Compound, Space group, Case, Functional, Remark, Result
stibnite Sb2S3, Pnma, "As on S's site, on the 4c site with 3 Sb neighbours at a mean 2.72 Å", r²SCAN+rVV10 with HSE06 band edges, an unsure finite-size correction; this method missed its lab check, transition level ε(+5/-1) measured from the VBM 0.64 eV; transition level ε(+5/-1) measured down from the CBM 1.19 eV
EtOH adsorbed on α-cristobalite SiO2(101) with 4.9 NH2 per nm², -, "coverage 0.61 × 10¹⁴ cm⁻², molecular state", r²SCAN+rVV10, "the surface is metastable, as it has a lower form", "Bader charge on the adsorbate (net, positive for electron loss) -0.03 e; ΔE_vac on adsorption 0.39 eV"
cubic SrTiO3 (Pm-3m) with H on 2.08% of the O sites (1.0×10²¹ cm⁻³), -, "periodic array of neutral dopants, at the undoped r2SCAN lattice, no spin-orbit coupling", LAK on r²SCAN geometries, not checked against measurements, doping-induced shift of the lowest sublevel of the split valence band edge -0.247 eV; spectral weight w of the lowest-lying state split from the VB edge 15 %; shift of the second-lowest VBM sublevel (doped − undoped) -0.057 eV; spectral weight in the next-to-lowest level arising from valence band edge splitting 46 %; energy shift with doping of the third-lowest level split from the valence band edge -0.001 eV; spectral weight of the third-lowest level of the split top of the valence band 33 %
α-gallium mononitride, -, "substitutional phosphorus impurity at the nitrogen site neighboring a substitutional calcium impurity at the gallium site (P_N–Ca_Ga), charge +1, atom: P with 1 N at 1.82 Å, 3 Ga at 2.16 to 2.28 Å and 1 Ca at 2.64 Å, part of the defect", PBEsol ΔSCF on r²SCAN geometries, "such values missed their lab check, which had only other elements", P 2p XPS chemical shift vs. P on the Ga site (q = +2) -3.88 eV
O loss from MoO2Br2* to give MoOBr2* and O* on the Si-terminated (112) facet of tetragonal-phase MoSi2 already carrying 19.4 Mo adatoms per nm², -, cell cross-section 1.24 nm^2, RPBE//rev-vdW-DF2, "the barrier may be far too high, as the path may not begin at the reactant's lowest pose; the clean surface's value is doubtful", "transition-state destabilization relative to the clean surface, both energies referenced to the gas (positive = less stable) -3.58 eV"
"free-standing Hf0.5Zr0.5O2 slab (parent phase: monoclinic P21/c, orientation: (-111), cation layers: 6)", -, "Hf and Zr in alternate planes, with 2 H2O taken up on each face, doped with 2 La for Hf and 1 O vacancy per 44 Å² cell, dopants in the second cation layer at the face with the higher vacuum level before doping", LDA on r²SCAN+rVV10 geometries, not checked against measurements, "solution energy (hexagonal La2O3 consumed, monoclinic HfO2 formed) 0.564 eV per La"
Co(CO)3/Si-terminated CoSi2(111) with an N precoverage of 5.4 nm⁻², -, cell cross-section 1.12 nm^2, rev-vdW-DF2, the surface itself rearranges; the layer has a lower arrangement that the search missed; may include a further rebuilding of the surface; the layer is metastable, shortest Co–Si bond length between adsorbate and surface 2.42 Å; shortest Co_ads–Co_surf distance 2.63 Å; largest Co-C bond length inside the adsorbate 1.79 Å; length of the C–O bond in the adsorbed state 1.15 Å
intermediate in the aqueous cleavage of the Si-Si bond of SiH(OSiH3)2-SiH3 (a cluster model of silicon's native oxide) by HF with H3O⁺, -, "3 further explicit waters, etchant at 1 mol/L, its parts already together, associative path; at this point: adduct", ωB97M-V/SMD//B3LYP-D4, -, WBI of the Si–Si bond to the leaving group 0.93; IAO charge on the central Si atom 1.22 e; q_IAO(leaving Si) 0.32 e; Wiberg bond index of the newly formed Si–F bond 0.34
(-111)-oriented monoclinic ZrO2 after surface hydroxylation (4.5 × 10¹⁴ OH/cm² in bridging sites), -, "C atom (bonded to O and 2 C, and to O of the surface) of intact adsorbed acetone, coverage = 0.75/nm2", r²SCAN+rVV10, a bond of the surface opens, C–O bond length 1.37 Å; r(C-C) 1.52 Å; r(C_ads–O_surf) 1.48 Å; height h above the top non-H atom of the adsorbate-free slab 1.2 Å
CuAu-ordered GaAlAs2, P-4m2, "Ni on Al's site, an ordered alloy, in the growth that favours it most, with chemical potentials relative to the elements of -0.36 eV for Ni and -1.02 eV for Al", r²SCAN with HSE06 band edges, an unsure finite-size correction; not checked against measurements, "formation energy (charge -3, Fermi level at VBM) 6.11 eV"
gas-phase dissociative ionization e⁻ + GeMe2(NMe2) → GeMe2 + NMe2⁺ (rearranged) + 2 e⁻, -, -, r²SCAN-D4//ωB97X-D3(BJ), not checked against measurements; a structure keeps a stray imaginary mode, thermochemical threshold at 0 K 8.03 eV
H at the Σ9 (221)[1-10] symmetric tilt grain boundary in fcc Ir, -, "interstitial, 4.51 solute atoms per nm²", r2SCAN meta-GGA, -, "shortest H-Ir contact 1.73 Å; Bader charge on the hydrogen solute -0.06 e; segregation-induced normal expansion of the grain boundary, relative to the undecorated boundary 0.10 Å"
"fluorinated α-Al2O3(0001), θ(F) = 10.2 nm⁻²", -, "ligand transfer F* + Al(CH3)3 → CH3* + AlF(CH3)2, which hands CH3 to a top Al atom (originally bonded to 2 O and 2 F; already with 2 CH3 in place of as many F), 1.37 nm^2 surface supercell", HSE06-D3(BJ)//r²SCAN+rVV10, not checked against measurements; a state may be metastable; the starting surface has a lower form, "energy change of reaction at infinite separation of reactants and products, using the lowest-energy form of the surface found 1.12 eV"
O vacancy near the interface of SiO2 on the polar faces of GaN, -, depth 1.4 Å in a-SiO2 from interface 2 with the N face (000-1) of GaN, HISS, one site in one model; one charge is only metastable; includes a wider rearrangement of the stack; the same calculation in HSE06 missed its lab check, (+2/+1) charge transition level above the VBM of GaN 4.09 eV
"ZnO(0001) (wurtzite, hydroxylated, 5.6 bridging OH/nm²)", -, "C atom (in CHO2; bonded to H and 2 O) of the adsorbed product of the step OH* + HCOOH → O2CH* + H2O, coverage = 0.92/nm2", HSE06 ΔSCF on r²SCAN+rVV10 geometries, "not checked against measurements; the slab has an unscreened polarization field; the product may have lower forms; less sure, as electrons probably drifted into a level that the hole pulls down", ΔBE(C 1s) vs. C bonded to H and 2 O in HCOOH(g) -3.70 eV
(0001)-oriented β-Si3N4 with 6.0 NH2 and 6.0 NH surface species per nm², -, "band of the Si-N stretch of NH2 bonded to Si (mixed with the motion of the slab's own bonds; 4 modes per cell) at the reacting site before the step N-H* + Hf(MeCp)2Me(OMe) → N-Hf(MeCp)2(OMe)* + CH4, supercell cross-section 1.5 nm²", DFT (PBEsol), not checked against measurements, infrared intensity per cell for polarization perpendicular to the surface 69 km/mol